DFT results

At the LAK with a full core hole on r2SCAN geometries level, an O atom (neighbours Zn at 1.90 Å (which has 4 O), Zn at 1.90 Å (4 O), Zn at 2.00 Å (4 O), Zn at 2.05 Å (4 O)) in amorphous In-Ga-Zn oxide (In:Ga:Zn = 5:1:6) (defect-free, quenched sample 6, 1 eV broadening, energy scale calibrated to ZnO's measured peak) (remark: not checked against measurements; a learned potential made the glass) shows an O K-edge σ_abs at peak 1 of 4 of 0.99 Mb, an O K-edge XANES peak height (absolute cross section, 2nd of 4 peaks) of 0.91 Mb, a σ_peak (O K-edge XAS, peak 3 of 4) of 0.44 Mb and an oxygen K-edge X-ray absorption cross section at peak 4 of 4 of 0.45 Mb.
According to LAK with a full core hole on r2SCAN geometries, an O atom (neighbours Ga at 1.96 Å (which has 4 O), In at 2.22 Å (5 O), In at 2.27 Å (5 O), In at 2.30 Å (6 O); 2.42 Å from the defect) at an O vacancy (charge +2; the missing O was bonded to 4 In; nearest metals In at 2.2 Å, In at 2.4 Å, In at 2.6 Å, Ga at 2.7 Å and In at 2.8 Å) in a-InGaZnO (In:Ga:Zn = 2:3:1) (1 eV broadening, energy scale calibrated to ZnO's measured peak) (remark: not checked against measurements; a learned potential made the glass) has an O K-edge σ_abs at peak 1 of 4 of 1.60 Mb, an O K-edge XANES peak height (absolute cross section, 2nd of 4 peaks) of 0.59 Mb, a σ_peak (O K-edge XAS, peak 3 of 4) of 0.44 Mb and an oxygen K-edge X-ray absorption cross section at peak 4 of 4 of 0.46 Mb.
At the r2SCAN with a full core hole level, an O atom (neighbours Ga at 1.85 Å (which has 5 O), Ga at 1.88 Å (4 O), Ga at 2.10 Å (5 O)) in non-crystalline In-Ga oxide of metal composition In:Ga = 1:5 (defect-free, quenched sample 6, 1 eV broadening, energy scale calibrated to ZnO's measured peak) (remark: not checked against measurements; a learned potential made the glass) shows an O K-edge σ_abs at peak 1 of 2 of 1.20 Mb and an O K-edge XANES peak height (absolute cross section, 2nd of 2 peaks) of 0.91 Mb.
According to r2SCAN with half a core hole, an O atom (neighbours In at 2.12 Å (which has 6 O), In at 2.18 Å (6 O), In at 2.20 Å (6 O), In at 2.30 Å (6 O)) in a-InGaZnO (In:Ga:Zn = 10:1:1) (defect-free, quenched sample 7, 1 eV broadening, energy scale calibrated to ZnO's measured peak) (remark: not checked against measurements; a learned potential made the glass) has an O K-edge σ_abs at peak 1 of 2 of 1.32 Mb and an O K-edge XANES peak height (absolute cross section, 2nd of 2 peaks) of 1.10 Mb.
At the r2SCAN with a full core hole level, an O atom (neighbours Ga at 1.78 Å (which has 4 O), In at 2.12 Å (6 O), In at 2.22 Å (6 O)) in non-crystalline In-Ga oxide of metal composition In:Ga = 1:2 (defect-free, quenched sample 8, 1 eV broadening, energy scale calibrated to ZnO's measured peak) (remark: not checked against measurements; a learned potential made the glass) shows an O K-edge σ_abs at peak 1 of 3 of 0.95 Mb, an O K-edge XANES peak height (absolute cross section, 2nd of 3 peaks) of 0.73 Mb and a σ_peak (O K-edge XAS, peak 3 of 3) of 0.35 Mb.
According to LAK with a full core hole on r2SCAN geometries, an O atom (neighbours Ga at 1.84 Å (which has 4 O), Ga at 1.85 Å (4 O), Ga at 2.02 Å (4 O)) in non-crystalline Ga-Zn oxide of metal composition Ga:Zn = 5:1 (defect-free, quenched sample 5, 1 eV broadening, energy scale calibrated to ZnO's measured peak) (remark: not checked against measurements; a learned potential made the glass) has an O K-edge σ_abs at peak 1 of 3 of 1.05 Mb, an O K-edge XANES peak height (absolute cross section, 2nd of 3 peaks) of 1.04 Mb and a σ_peak (O K-edge XAS, peak 3 of 3) of 0.84 Mb.
According to LAK with a full core hole on r2SCAN geometries, an O atom (of a hydroxyl; neighbours Ga at 1.87 Å (which has 5 O), Ga at 1.98 Å (5 O); H at 0.980 Å; 0.98 Å from the defect) at interstitial H (charge +1; as a hydroxyl; nearest metals Ga at 2.4 Å, Zn at 2.5 Å, Ga at 2.6 Å, Ga at 3.0 Å and Ga at 3.1 Å) in amorphous Ga-Zn oxide (Ga:Zn = 2:1) (1 eV broadening, energy scale calibrated to ZnO's measured peak) (remark: not checked against measurements; a learned potential made the glass) has an O K-edge σ_abs at peak 1 of 3 of 0.98 Mb, an O K-edge XANES peak height (absolute cross section, 2nd of 3 peaks) of 1.52 Mb and a σ_peak (O K-edge XAS, peak 3 of 3) of 0.47 Mb.
At the LAK with a full core hole on r2SCAN geometries level, the mean spectrum of 8 random O atoms in amorphous In-Ga-Zn oxide (In:Ga:Zn = 2:1:3) (defect-free, quenched sample 1, 1 eV broadening, energy scale calibrated to ZnO's measured peak) (remark: not checked against measurements; a learned potential made the glass) shows an O K-edge σ_abs at peak 1 of 2 of 0.97 Mb and an O K-edge XANES peak height (absolute cross section, 2nd of 2 peaks) of 0.68 Mb.
According to r2SCAN with half a core hole, an O atom (neighbours Ga at 1.94 Å (which has 4 O), Zn at 2.07 Å (4 O), In at 2.08 Å (4 O), Zn at 2.18 Å (4 O)) in amorphous InGaZnO4 with a low mass density of 4.75 g cm⁻³ (defect-free, quenched sample 8, 1 eV broadening, energy scale calibrated to ZnO's measured peak) (remark: not checked against measurements; a learned potential made the glass) has an O K-edge σ_abs at peak 1 of 2 of 1.20 Mb and an O K-edge XANES peak height (absolute cross section, 2nd of 2 peaks) of 0.66 Mb.
At the r2SCAN with half a core hole level, an O atom (neighbours Ga at 1.93 Å (which has 4 O), Zn at 1.98 Å (4 O), In at 2.27 Å (5 O), In at 2.31 Å (6 O); 2.77 Å from the defect) at an O vacancy (charge +2; the missing O was bonded to 2 In, 1 Ga and 1 Zn; nearest metals In at 1.9 Å, Ga at 2.0 Å, In at 2.6 Å, In at 2.9 Å and Zn at 3.2 Å) in a-InGaZnO (In:Ga:Zn = 3:1:2) (1 eV broadening, energy scale calibrated to ZnO's measured peak) (remark: not checked against measurements; a learned potential made the glass; includes a lasting rearrangement of the glass) shows an O K-edge σ_abs at peak 1 of 2 of 1.06 Mb and an O K-edge XANES peak height (absolute cross section, 2nd of 2 peaks) of 1.21 Mb.
According to LAK with a full core hole on r2SCAN geometries, an O atom (neighbours Ga at 1.82 Å (which has 4 O), Ga at 1.87 Å (4 O), In at 2.15 Å (5 O)) in amorphous In-Ga-Zn oxide (In:Ga:Zn = 1:3:2) (defect-free, quenched sample 7, 1 eV broadening, energy scale calibrated to ZnO's measured peak) (remark: not checked against measurements; a learned potential made the glass) has an O K-edge σ_abs at peak 1 of 3 of 1.11 Mb, an O K-edge XANES peak height (absolute cross section, 2nd of 3 peaks) of 0.81 Mb and a σ_peak (O K-edge XAS, peak 3 of 3) of 0.42 Mb.
According to r2SCAN with half a core hole, an O atom (neighbours Ga at 1.85 Å (which has 4 O), In at 2.08 Å (6 O), In at 2.14 Å (5 O), In at 2.59 Å (5 O)) in a-InGaZnO (In:Ga:Zn = 3:1:1) (defect-free, quenched sample 8, 1 eV broadening, energy scale calibrated to ZnO's measured peak) (remark: not checked against measurements; a learned potential made the glass) has an O K-edge σ_abs at peak 1 of 2 of 1.06 Mb and an O K-edge XANES peak height (absolute cross section, 2nd of 2 peaks) of 1.08 Mb.
According to r2SCAN with half a core hole, an O atom (neighbours Ga at 1.81 Å (which has 5 O), Ga at 1.84 Å (4 O), Zn at 2.06 Å (4 O)) in non-crystalline Ga-Zn oxide of metal composition Ga:Zn = 1:1 (defect-free, quenched sample 3, 1 eV broadening, energy scale calibrated to ZnO's measured peak) (remark: not checked against measurements; a learned potential made the glass) has an O K-edge σ_abs at peak 1 of 2 of 1.40 Mb and an O K-edge XANES peak height (absolute cross section, 2nd of 2 peaks) of 0.50 Mb.
According to r2SCAN with half a core hole, an O atom (neighbours In at 2.05 Å (which has 5 O), In at 2.13 Å (4 O), In at 2.19 Å (5 O); 3.24 Å from the defect) at an O vacancy (charge 0; the missing O was bonded to 3 In and 1 Zn; nearest metals In at 2.0 Å, In at 2.1 Å, In at 2.5 Å, Zn at 2.8 Å and In at 3.0 Å) in non-crystalline In-Zn oxide of metal composition In:Zn = 2:1 (1 eV broadening, energy scale calibrated to ZnO's measured peak) (remark: not checked against measurements; a learned potential made the glass; it may ionize in a larger cell) has an O K-edge σ_abs at peak 1 of 2 of 0.62 Mb and an O K-edge XANES peak height (absolute cross section, 2nd of 2 peaks) of 1.18 Mb.
At the r2SCAN with half a core hole level, an O atom (neighbours Zn at 1.99 Å (which has 4 O), In at 2.14 Å (5 O), In at 2.23 Å (6 O), In at 2.34 Å (6 O)) in a-InGaZnO (In:Ga:Zn = 4:1:1) (defect-free, quenched sample 6, 1 eV broadening, energy scale calibrated to ZnO's measured peak) (remark: not checked against measurements; a learned potential made the glass) shows an O K-edge σ_abs at peak 1 of 4 of 0.93 Mb, an O K-edge XANES peak height (absolute cross section, 2nd of 4 peaks) of 1.20 Mb, a σ_peak (O K-edge XAS, peak 3 of 4) of 0.90 Mb and an oxygen K-edge X-ray absorption cross section at peak 4 of 4 of 0.40 Mb.
According to LAK with a full core hole on r2SCAN geometries, an O atom (neighbours Ga at 1.87 Å (which has 4 O), Zn at 2.01 Å (4 O), Zn at 2.06 Å (4 O), In at 2.15 Å (5 O)) in a-InGaZnO (In:Ga:Zn = 1:3:6) (defect-free, quenched sample 8, 1 eV broadening, energy scale calibrated to ZnO's measured peak) (remark: not checked against measurements; a learned potential made the glass) has an O K-edge σ_abs at peak 1 of 4 of 1.26 Mb, an O K-edge XANES peak height (absolute cross section, 2nd of 4 peaks) of 0.66 Mb, a σ_peak (O K-edge XAS, peak 3 of 4) of 0.44 Mb and an oxygen K-edge X-ray absorption cross section at peak 4 of 4 of 0.43 Mb.
At the r2SCAN with half a core hole level, the mean spectrum of 8 random O atoms in amorphous In-Ga oxide (In:Ga = 2:1) (defect-free, quenched sample 3, 1 eV broadening, energy scale calibrated to ZnO's measured peak) (remark: not checked against measurements; a learned potential made the glass) shows an O K-edge σ_abs at peak 1 of 3 of 1.01 Mb, an O K-edge XANES peak height (absolute cross section, 2nd of 3 peaks) of 0.76 Mb and a σ_peak (O K-edge XAS, peak 3 of 3) of 0.90 Mb.
At the r2SCAN with half a core hole level, an O atom (of a hydroxyl; neighbours Zn at 2.14 Å (which has 5 O), In at 2.18 Å (5 O), In at 2.36 Å (6 O), In at 2.50 Å (6 O); H at 0.978 Å; 0.98 Å from the defect) at interstitial H (charge +1; as a hydroxyl; nearest metals In at 2.3 Å, In at 2.5 Å, In at 2.6 Å, Zn at 2.7 Å and In at 2.8 Å) in amorphous In-Ga-Zn oxide (In:Ga:Zn = 3:2:1) (1 eV broadening, energy scale calibrated to ZnO's measured peak) (remark: not checked against measurements; a learned potential made the glass) shows an O K-edge σ_abs at peak 1 of 3 of 0.53 Mb, an O K-edge XANES peak height (absolute cross section, 2nd of 3 peaks) of 1.26 Mb and a σ_peak (O K-edge XAS, peak 3 of 3) of 1.29 Mb.
According to r2SCAN with half a core hole, an O atom (neighbours Zn at 1.86 Å (which has 3 O), Zn at 1.95 Å (4 O), Zn at 2.02 Å (4 O), Zn at 2.12 Å (5 O); 2.69 Å from the defect) at an O vacancy (charge +2; the missing O was bonded to 1 In and 3 Zn; nearest metals Zn at 2.2 Å, Zn at 2.4 Å, Zn at 2.4 Å, In at 2.6 Å and Zn at 3.1 Å) in non-crystalline In-Zn oxide of metal composition In:Zn = 1:3 (1 eV broadening, energy scale calibrated to ZnO's measured peak) (remark: not checked against measurements; a learned potential made the glass) has an O K-edge σ_abs at peak 1 of 5 of 1.01 Mb, an O K-edge XANES peak height (absolute cross section, 2nd of 5 peaks) of 0.78 Mb, a σ_peak (O K-edge XAS, peak 3 of 5) of 0.57 Mb, an oxygen K-edge X-ray absorption cross section at peak 4 of 5 of 0.74 Mb and an oxygen K-edge X-ray absorption cross section at peak 5 of 5 of 0.69 Mb.
According to r2SCAN with a full core hole, an O atom (neighbours Zn at 1.94 Å (which has 4 O), Zn at 2.00 Å (4 O), Zn at 2.09 Å (5 O), In at 2.17 Å (5 O)) in non-crystalline In-Zn oxide of metal composition In:Zn = 1:5 (defect-free, quenched sample 2, 1 eV broadening, energy scale calibrated to ZnO's measured peak) (remark: not checked against measurements; a learned potential made the glass) has an O K-edge σ_abs at peak 1 of 4 of 0.86 Mb, an O K-edge XANES peak height (absolute cross section, 2nd of 4 peaks) of 0.77 Mb, a σ_peak (O K-edge XAS, peak 3 of 4) of 0.64 Mb and an oxygen K-edge X-ray absorption cross section at peak 4 of 4 of 0.49 Mb.
At the LAK with a full core hole on r2SCAN geometries level, an O atom (of a hydroxyl; neighbours Ga at 1.88 Å (which has 4 O), In at 2.11 Å (4 O); H at 1.005 Å; 1.0 Å from the defect) at interstitial H (charge +1; as a hydroxyl; nearest metals Ga at 2.4 Å, Ga at 2.5 Å, In at 2.6 Å, Ga at 2.7 Å and In at 3.0 Å) in a-InGaZnO (In:Ga:Zn = 1:2:1) (1 eV broadening, energy scale calibrated to ZnO's measured peak) (remark: not checked against measurements; a learned potential made the glass) shows an O K-edge σ_abs at peak 1 of 2 of 1.02 Mb and an O K-edge XANES peak height (absolute cross section, 2nd of 2 peaks) of 1.44 Mb.
According to r2SCAN with a full core hole, an O atom (neighbours Ga at 1.84 Å (which has 4 O), Ga at 1.86 Å (4 O), Zn at 2.01 Å (4 O); 2.18 Å from the defect) at an O vacancy (charge +2; the missing O was bonded to 2 Ga and 1 Zn; nearest metals Ga at 2.0 Å, Ga at 2.3 Å, Ga at 2.6 Å, Zn at 2.7 Å and In at 3.4 Å) in a-InGaZnO (In:Ga:Zn = 1:4:1) (1 eV broadening, energy scale calibrated to ZnO's measured peak) (remark: not checked against measurements; a learned potential made the glass; includes a lasting rearrangement of the glass) has an O K-edge σ_abs at peak 1 of 2 of 1.20 Mb and an O K-edge XANES peak height (absolute cross section, 2nd of 2 peaks) of 0.96 Mb.
At the LAK with a full core hole on r2SCAN geometries level, an O atom (of a hydroxyl; neighbours Ga at 1.89 Å (which has 5 O), Zn at 1.93 Å (4 O); H at 0.995 Å; 0.99 Å from the defect) at interstitial H (charge +1; as a hydroxyl; nearest metals Ga at 2.3 Å, Zn at 2.4 Å, Ga at 2.8 Å, In at 3.1 Å and Zn at 3.2 Å) in amorphous In-Ga-Zn oxide (In:Ga:Zn = 4:2:3) (1 eV broadening, energy scale calibrated to ZnO's measured peak) (remark: not checked against measurements; a learned potential made the glass) shows a height of the only peak in the O K-edge absorption cross-section of 1.43 Mb.
According to r2SCAN with half a core hole, an O atom (neighbours In at 2.06 Å (which has 6 O), In at 2.11 Å (6 O), In at 2.20 Å (6 O), In at 2.27 Å (5 O)) in non-crystalline In-Ga oxide of metal composition In:Ga = 3:1 (defect-free, quenched sample 5, 1 eV broadening, energy scale calibrated to ZnO's measured peak) (remark: not checked against measurements; a learned potential made the glass) has an O K-edge σ_abs at peak 1 of 3 of 1.22 Mb, an O K-edge XANES peak height (absolute cross section, 2nd of 3 peaks) of 0.96 Mb and a σ_peak (O K-edge XAS, peak 3 of 3) of 0.65 Mb.
According to r2SCAN with half a core hole, the mean spectrum of 64 random O atoms in a-InGaZnO (In:Ga:Zn = 2:1:1) (defect-free, 1 eV broadening, energy scale calibrated to ZnO's measured peak) (remark: not checked against measurements; a learned potential made the glass) has an O K-edge σ_abs at peak 1 of 2 of 0.89 Mb and an O K-edge XANES peak height (absolute cross section, 2nd of 2 peaks) of 0.91 Mb.
At the r2SCAN with a full core hole level, an O atom (neighbours Ga at 1.85 Å (which has 4 O), Ga at 1.92 Å (4 O), Zn at 1.96 Å (4 O); 2.76 Å from the defect) at an O vacancy (charge 0; the missing O was bonded to 2 Ga and 1 Zn; nearest metals Zn at 1.5 Å, Ga at 1.9 Å, Ga at 2.4 Å, Zn at 3.2 Å and Zn at 3.4 Å) in amorphous Ga-Zn oxide (Ga:Zn = 1:2) (1 eV broadening, energy scale calibrated to ZnO's measured peak) (remark: not checked against measurements; a learned potential made the glass) shows an O K-edge σ_abs at peak 1 of 3 of 1.14 Mb, an O K-edge XANES peak height (absolute cross section, 2nd of 3 peaks) of 0.84 Mb and a σ_peak (O K-edge XAS, peak 3 of 3) of 0.48 Mb.
According to r2SCAN with half a core hole, an O atom (neighbours Ga at 1.80 Å (which has 3 O), Zn at 2.06 Å (4 O), Zn at 2.11 Å (4 O), Zn at 2.16 Å (4 O); 2.41 Å from the defect) at an O vacancy (charge +2; the missing O was bonded to 2 Ga and 1 Zn; nearest metals Ga at 1.9 Å, Zn at 2.2 Å, Zn at 3.3 Å, Zn at 3.5 Å and Zn at 3.5 Å) in non-crystalline Ga-Zn oxide of metal composition Ga:Zn = 1:5 (1 eV broadening, energy scale calibrated to ZnO's measured peak) (remark: not checked against measurements; a learned potential made the glass; includes a lasting rearrangement of the glass) has an O K-edge σ_abs at peak 1 of 5 of 1.03 Mb, an O K-edge XANES peak height (absolute cross section, 2nd of 5 peaks) of 0.85 Mb, a σ_peak (O K-edge XAS, peak 3 of 5) of 0.99 Mb, an oxygen K-edge X-ray absorption cross section at peak 4 of 5 of 0.76 Mb and an oxygen K-edge X-ray absorption cross section at peak 5 of 5 of 0.55 Mb.
At the LAK with a full core hole on r2SCAN geometries level, the mean spectrum of 48 random O atoms in amorphous In-Ga-Zn oxide (In:Ga:Zn = 5:1:3) (defect-free, 1 eV broadening, energy scale calibrated to ZnO's measured peak) (remark: not checked against measurements; a learned potential made the glass) shows an O K-edge σ_abs at peak 1 of 2 of 0.88 Mb and an O K-edge XANES peak height (absolute cross section, 2nd of 2 peaks) of 0.72 Mb.
According to LAK with a full core hole on r2SCAN geometries, an O atom (neighbours Zn at 1.98 Å (which has 4 O), Zn at 2.04 Å (4 O), Zn at 2.06 Å (4 O), In at 2.17 Å (6 O)) in non-crystalline In-Zn oxide of metal composition In:Zn = 1:2 (defect-free, quenched sample 7, 1 eV broadening, energy scale calibrated to ZnO's measured peak) (remark: not checked against measurements; a learned potential made the glass) has an O K-edge σ_abs at peak 1 of 3 of 0.91 Mb, an O K-edge XANES peak height (absolute cross section, 2nd of 3 peaks) of 1.01 Mb and a σ_peak (O K-edge XAS, peak 3 of 3) of 0.43 Mb.